Calculated properties

DFT-PBEsol gives the band of the C-H stretch of CH bonded to three C (4 modes per cell) at the reacting site after the step C-H* + MoO2Cl2 → C-MoO2Cl* + HCl on H/diamond(111) (one H on each outermost C) (cell area 0.9 nm²) (remark: the product may have lower forms) an intensity-weighted centroid of the harmonic frequencies of 2927 1/cm.

r²SCAN+rVV10 gives the band of the bend of OH bonded to Si (mixed with the motion of the slab's own bonds; the higher in wavenumber of 2 such; 3 modes per cell) at the reacting site before the step Mo(CO)6 → Mo(CO)5* + CO on α-cristobalite SiO2(101) with 4.9 single silanols per nm² (1.6 nm² cell) (remark: such values missed their lab check in r2SCAN+rVV10) an intensity-weighted centroid of the harmonic frequencies of 967 1/cm.

DFT-PBEsol predicts that the band of the umbrella of CH3 bonded to N (4 modes per cell) at the reacting site after the step Hf(NEtMe)4 → Hf(NEtMe)3* + NEtMe* on adsorbate-free β-Si$_3$N$_4$(0001) surface (cell area 1.5 nm²) (remark: such values missed their lab check in r2SCAN+rVV10; the product may have lower forms) has an intensity-weighted centroid of the harmonic frequencies of 1357 1/cm.

PBEsol at r²SCAN's lattice predicts that the Sn-H pair (Sn$_\text{Ga}$–H$_\text{i}$) in zinc blende gallium arsenide (charge 0, C3v symmetry, local vibrational mode: the 2nd highest of 2, a bend or wag of H across its bond to Sn, 2-fold degenerate) has a harmonic wavenumber for a supercell of 64 lattice sites with single-k-point sampling of 692 1/cm.

PBEsol at r²SCAN's lattice gives the C-C pair (C$_\text{Si}$–C$_\text{Si}$) in 4H-silicon carbide (4H polytype, charge +2, C1 symmetry, local vibrational mode: the 3rd highest of 4 found about its light atoms) (remark: the structure may be metastable in r2SCAN; the structure changed as it relaxed; further local modes may be missing; may lie within the host's longitudinal optical band) a harmonic vibrational frequency of 1011 1/cm.

RPBE at r²SCAN's lattice gives the B-Sn pair (B$_\text{Si}$–Sn$_\text{Si}$) in silicon-I (charge -1, C3v symmetry, local vibrational mode: the highest of 2, 2-fold degenerate) a harmonic wavenumber for a supercell of 64 lattice sites with single-k-point sampling of 658 1/cm.

ωB97X-D3(BJ) predicts that gaseous NBr2⁻ (triplet, in loosely held pieces, anion of: nitrogen dibromide) has a harmonic frequency ω_1 (of 4 modes, lowest first) of 94 1/cm, a harmonic frequency ω_2 (of 4 modes, lowest first) of 98 1/cm, a harmonic frequency ω_3 (of 4 modes, lowest first) of 101 1/cm and a harmonic frequency ω_4 (of 4 modes, lowest first) of 715 1/cm.

ωB97X-D3(BJ) predicts that gaseous TeHCl⁻ (doublet, anion of: chlorohydridotellurium) has a harmonic frequency ω_1 (of 3 modes, lowest first) of 172 1/cm, a harmonic frequency ω_2 (of 3 modes, lowest first) of 358 1/cm and a harmonic frequency ω_3 (of 3 modes, lowest first) of 2191 1/cm.

DFT-PBEsol predicts that the band of the antisymmetric deformation of CH3 bonded to C (mixed with the antisymmetric deformation of CH3 bonded to N; scissor of CH2 bonded to C and N; 5 modes per cell) at the reacting site after the step N-H* + Hf(NEtMe)4 → N-Hf(NEtMe)3* + HNEtMe on AlN(10$\bar{1}$0) fully covered with Al–NH$_2$ and N–H groups (one adsorbate per top-layer Al or N) (cell area 0.9 nm²) (remark: the product may have lower forms) has an intensity-weighted centroid of the harmonic frequencies of 1404 1/cm.

r²SCAN+rVV10 gives the band of the rock of CH3 bonded to Si (the 2nd highest in wavenumber of 3 such; 2 modes per cell) at the reacting site after the step O-H* + SiMe3(NMe2) → O-SiMe3* + HNMe2 on hydroxylated MgO(111), with 13.1 bridging OH per nm² (cell area 0.9 nm²) (remark: such values missed their lab check in r2SCAN+rVV10; the product may have lower forms) an intensity-weighted centroid of the harmonic frequencies of 763 1/cm and a harmonic freq. (deuterated, H → D) of 616 1/cm.

DFT (r2SCAN) predicts that Al on La's site in hexagonal La2O3 (P-3m1) (charge 0, C3 but nearly C3v symmetry, local vibrational mode: the 2nd highest of 3, mostly of atoms other than the defect's Al) (remark: its lab check passed, but had no case like this) has a harmonic vibrational frequency of 661 1/cm and a harmonic LVM frequency with one ¹⁶O located 1.81 Å from the defect Al replaced by ¹⁸O of 648 1/cm.

DFT (r2SCAN) predicts that the N-vacancy pair (N$_\text{O}$–V$_\text{O}$) in wurtzite zinc oxide (No. 186) (charge -1, Cs symmetry, local vibrational mode: the 2nd highest of 3, mainly a stretch of Zn-N) (remark: its lab check passed, but had no case like this) has a harmonic vibrational frequency of 636 1/cm and a harmonic wavenumber after ¹⁴N → ¹⁵N isotopic substitution at the defect N atom of 618 1/cm.

ωB97X-D3(BJ) predicts that gaseous ScF2⁻ (singlet, anion of: scandium difluoride) has a harmonic frequency ω_1 (of 3 modes, lowest first) of 132 1/cm, a harmonic frequency ω_2 (of 3 modes, lowest first) of 558 1/cm and a harmonic frequency ω_3 (of 3 modes, lowest first) of 618 1/cm.

DFT (r2SCAN) gives the N-Si pair (N$_\text{O}$–Si$_\text{Ga}$) in IGZO (No. 10) (Ga and Zn ordered in rows, charge +2, C1 symmetry, local vibrational mode: the 2nd highest of 3) (remark: its lab check passed, but had no case like this) a harmonic vibrational frequency of 889 1/cm, a harmonic wavenumber for ²⁸Si → ³⁰Si isotopic substitution at the Si atom of the defect of 877 1/cm and a harmonic wavenumber after ¹⁴N → ¹⁵N isotopic substitution at the defect N atom of 886 1/cm.

DFT-PBEsol gives the band of the symmetric N-C stretch of CH3 bonded to N (mixed with the rock of CH3 bonded to N; one mode per cell) at the reacting site after the step SiMe3(NMe2) → SiMe3* + NMe2* on pristine (0001) facet of alpha-Al$_2$O$_3$ (cell area 1.4 nm²) (remark: such values missed their lab check in r2SCAN+rVV10; the product may have lower forms) a harmonic frequency of 987 1/cm.

HSE06 at r²SCAN's lattice predicts that the Sr-H pair (Sr$_\text{Zr}$–H$_\text{i}$) in baddeleyite (zirconia) (charge -1, C1 symmetry, local vibrational mode: the highest of 2, mainly a stretch of O-H) (remark: the structure may be metastable in r2SCAN; rough, as the stretch pulls hard on its neighbours) has a harmonic vibrational frequency of 3554 1/cm.